Simulation summary

When intermetallic PtAg₅Au₄ [P4/mmm, tetragonal] is calculated with r2SCAN meta-GGA, the nearest neighbours (Pt–Ag) is 2.85 Å, the nearest neighbours (Ag–Ag) is 2.86 Å and the nearest neighbours (Au–Au) is 2.86 Å.
We ran r2SCAN+rVV10 on the cesium rubidium neptunium selenide Cs₃RbNp₂Se₆ [C2/m, monoclinic] and found that its hole mass (along b) is 0.89 m_e, its hole mass (along c) is 2.7 m_e and its hole mass (normal to the bc plane) is 7.8 m_e.
When Ho₂(CO₃)(OH)₄ [P2₁/c, monoclinic] is calculated with r2SCAN+rVV10, the distance to the next valence band is 0.00 eV.
When GdSbTe₃ [R3m, rhombohedral] is calculated with r2SCAN+rVV10, the sizes of spin moments (with spin-orbit coupling, Gd) is 7.01 μB.
When PmSeCl [P2₁/m, monoclinic] is calculated with r2SCAN+rVV10, the distance to the next valence band is 0.36 eV.
When RbTiVBr6 [C2/c] is calculated with r2SCAN+U+rVV10 shifted to the HSE06 gap, the refractive index at long wavelengths is 1.84, the electronic permittivity is 3.37, the refractive index at 589 nm is 1.95, the birefringence at long wavelengths is 0.050, the birefringence at 589 nm is 0.139 and the onset of direct absorption at 1 per μm is 2.23 eV.
When the rubidium lanthanum zirconium telluride Rb₃La₃ZrTe₈ [R-3m, rhombohedral] is calculated with r2SCAN+rVV10, the field gradient Vzz (Rb) is -3.12 ×10²¹ V/m², the field gradient's asymmetry (Rb) is 0.05, the quadrupole coupling size (Rb) is 10.1 MHz, the highest NQR line (Rb) is 5.03 MHz, the field gradient Vzz (La) is 3.16 ×10²¹ V/m² and the field gradient's asymmetry (La) is 0.12.
When the strontium lanthanum ruthenium oxide Sr₈La₃Ru₃O₂₁ [P1, triclinic] is calculated with HSE06 hybrid DFT, the theoretical band gap is 0.88 eV.